DFT results

Compound	Case	Theory	Remark	¹¹⁵In NQCC (C_Q) [MHz]
a-InGaZnO4 (low density, 4.75 g/cc)	In atom (bonded to 5 O and 1 H; to 6 O without the defect; 2.40 Å from the defect) at interstitial H (charge -1; as H on metal; nearest metals Ga at 1.7 Å, In at 2.0 Å, In at 2.4 Å, In at 3.2 Å and Ga at 3.4 Å)	HSE06 on r2SCAN geometries	such values missed their lab check, which had only other elements; a learned potential made the glass; usually not the lowest form at this charge	346